First-principles data

crystal	case	theory	remark	result
CuCl (110) surface	ligand transfer Cl* + Ga(CH3)3 → CH3* + GaCl(CH3)2, which hands CH3 to a top Cu atom (originally bonded to 3 Cl), surface area of 1.60 nm² per cell	HSE06-D3(BJ)//r2SCAN+rVV10	not checked against measurements; other bonds change too; the whole slab distorted, so it may not be the real surface	reaction energy before product desorption, relative to the separated reactants -0.15 eV
the reaction H2* + I* → HI* + H* on Si-terminated HfSi(210) (axes b < c < a)	-	rev-vdW-DF2	not checked against measurements	reaction energy E_rxn, non-interacting separate adsorbates 1.22 eV
the reaction Al(CH3CH(CH2)CH3)2* + ZrCp2Cl2* → Al(CH3CH(CH2)CH3)2Cl* + ZrCp2Cl* on Al-terminated D023-ZrAl3(110)	-	rev-vdW-DF2	this method puts whole depositions too far uphill	reaction energy E_rxn, non-interacting separate adsorbates -0.41 eV
amorphous silicon oxycarbide with 9% C and no H (modelled as Si42C10O64)	reaction Si-C + CH3OH → Si-OCH3 + H-C of one molecule with one Si-C bond, lowest found in a search over such bonds	rev-vdW-DF2 on r2SCAN+rVV10 geometries	the same calculation in r2SCAN+rVV10 missed its lab check on reaction energies; the glass is a bond-switching model	ΔE_rxn (vs. free molecule + empty glass, negative = favourable) -2.51 eV
*AlH2F → *AlHF + *H on NiAl(100) (Al-terminated)	-	RPBE//rev-vdW-DF2	this method puts whole depositions too far uphill	reaction energy E_rxn, non-interacting separate adsorbates -0.17 eV
decomposition of chemisorbed or physisorbed H2O to surface-bound OH and H on Si/Ti-terminated Ti5Si3(0001)	-	optB88-vdW//rev-vdW-DF2	not checked against measurements; the program warned about an electronic state	reaction energy E_rxn, non-interacting separate adsorbates -2.83 eV
the reaction SiHCl3* → SiHCl2* + Cl* on Si-terminated TaSi2(10-12) precovered with 3.9 N(CH3)2 per nm²	1.53 nm² cell	r2SCAN+rVV10//rev-vdW-DF2	not checked against measurements; the layer rearranges into a higher form than its reference, and a lower one may exist	reaction energy E_rxn, non-interacting separate adsorbates -0.23 eV
surface reaction Al(CH3CH(CH2)CH3)3(ads) + RuCl4(ads) → Al(CH3CH(CH2)CH3)3Cl(ads) + RuCl3(ads) on Al/Ru-terminated RuAl(110)	-	optB88-vdW//rev-vdW-DF2	this method puts whole depositions too far uphill	reaction energy E_rxn, non-interacting separate adsorbates 1.09 eV
HCOOH* → COOH* + H* on acac-precovered Ru(0001) (2.5 acac/nm²)	1.59 nm² cell, acac: acetylacetonate	rev-vdW-DF2	not checked against measurements	reaction energy E_rxn, non-interacting separate adsorbates -0.77 eV
non-crystalline InGaZnO4	reaction In-O + HF → In-F + H-O of one molecule with one In-O bond, lowest value found among bonds of this type	r2SCAN+rVV10	this method missed its lab check on reaction energies; a learned potential made the glass; the search is unsure in glasses with a metal; the attacked bond doesn't fully break	ΔE_rxn (vs. free molecule + empty glass, negative = favourable) -1.34 eV
reaction SiCH3* + H* → CH4* + Si* on Mo/Si-terminated tetragonal MoSi2(110)	-	r2SCAN+rVV10//rev-vdW-DF2	not checked against measurements	reaction energy E_rxn, non-interacting separate adsorbates 0.03 eV
reaction Cu(acac)* → Cu(CH3C(O)CHC(CH2)O)* + H* on Al/Cu-terminated θ-CuAl2(101)	acac: acetylacetonate	optB88-vdW//rev-vdW-DF2	this method puts whole depositions too far uphill	reaction energy E_rxn, non-interacting separate adsorbates 0.26 eV
*CHCHCCHCCH → *CHCHCCHCC + *H over Ir(100)	-	rev-vdW-DF2	not checked against measurements	reaction energy E_rxn, non-interacting separate adsorbates 0.18 eV
NH2/NH-terminated a-Si3N4 (4.3 NH2 nm⁻², 4.3 NH nm⁻²)	etch step (*N)2SiF2 + HF(g) + HF(g) → (*N)SiF3 + *NH + HF(g) (HF breaking the Si-N back bond, with a second HF as the proton's relay; once the site has reacted with 1 HF), cleavage of the 1.73 Å bond of the Si initially coordinated by F at 1.59 and 1.61 Å and N at 1.73 and 1.75 Å, cell area 1.16 nm²	HSE06-D3(BJ)//r2SCAN+rVV10	not checked against measurements; one patch of a glass that a learned potential made; one site of one small amorphous model; the surface is metastable, as it has a lower form	reaction energy ΔE at the most favourable site found (isolated reactants to isolated products) -1.26 eV
N–O bond cleavage in adsorbed NO, leaving N* and O*, on Ni2Al3(10-11) with Al termination	-	r2SCAN+rVV10//rev-vdW-DF2	not checked against measurements	reaction energy E_rxn, non-interacting separate adsorbates -3.74 eV
otherwise clean Ge(001)-2×1	reaction AsH* → As* + H* (decomposition of an adsorbed fragment; the group's H moves to a surface Ge atom that is three or more bonds from its site) bridging neighbouring atoms of two dimers in one row (Ge and Ge), 2.56 nm² cell	r2SCAN+rVV10	not checked against measurements; other bonds change too; the surface rearranged as it relaxed	ΔE_rxn -0.37 eV
bare hexagonal La2O3(0001)	etch step SF4(g) → F (on 3 La) + SF3 (on 2 La and 1 O), with the surface's La-O formed (SF4 breaking its S-F bond), 1.20 nm² cell	r2SCAN+rVV10	not checked against measurements	product energy relative to the separated reactants -1.87 eV
decomposition of chemisorbed or physisorbed CNH to surface-bound CN and H on Ni/Si-terminated NiSi(111)	-	optB88-vdW//rev-vdW-DF2	not checked against measurements	reaction energy E_rxn, non-interacting separate adsorbates -0.29 eV
the reaction N2H4* → NH2NH* + H* on Mo(321) precovered with 1.8 acac per nm²	1.67 nm² cell, acac: acetylacetonate	r2SCAN+rVV10//rev-vdW-DF2	not checked against measurements; the layer has a lower arrangement that the search missed	reaction energy E_rxn, non-interacting separate adsorbates -1.44 eV
the reaction Si2H6* → 2 SiH3* on Si-terminated NbSi2(10-12) precovered with 7.8 CH3 per nm²	1.53 nm² cell	RPBE//rev-vdW-DF2	not checked against measurements; the surface itself rearranges; an adsorbed state may be short-lived; it may split as it lands; the layer rearranges into a higher form than its reference, and a lower one may exist; may include a further rebuilding of the surface	reaction energy E_rxn, non-interacting separate adsorbates 0.44 eV
ZrI* dissociation into Zr* and I* on the Si-terminated ZrSi2 (021) slab, axes labelled so that c < a < b	-	optB88-vdW//rev-vdW-DF2	this method puts whole depositions too far uphill	reaction energy E_rxn, non-interacting separate adsorbates 0.52 eV
non-crystalline Hf2Si2O5N2	reaction Si-O + HBr → Si-Br + H-O of one molecule with one Si-O bond, one bond selected for low ETS, r = 1.64 Å, CN(attacked Si) = 4 O, CN(leaving O) = 2 Si, θ(Si–O–Si) = 135°	PBE0-D3(BJ) on r2SCAN+rVV10 geometries	the same calculation in r2SCAN+rVV10 missed its lab check on reaction energies; a learned potential made the glass; other bonds change too; the search is unsure in glasses with a metal; the molecule splits at another bond first	ΔE_rxn (vs. free molecule + empty glass, negative = favourable) 0.89 eV
the reaction Rh(cod)(Cp)* + O* → Rh(cod)* + cyclo[CH(O)CHCHCHCH]* on Rh(100)	cod: 1,5-cyclooctadiene	optB88-vdW//rev-vdW-DF2	this method puts whole depositions too far uphill	reaction energy E_rxn, non-interacting separate adsorbates -1.79 eV
Ti(C6H6)2* dissociating to Ti(C6H6)* + C6H6* on Si/Ti-terminated C54 TiSi2(131) in the a < b < c axis convention	-	optB88-vdW//rev-vdW-DF2	this method puts whole depositions too far uphill	reaction energy E_rxn, non-interacting separate adsorbates -1.97 eV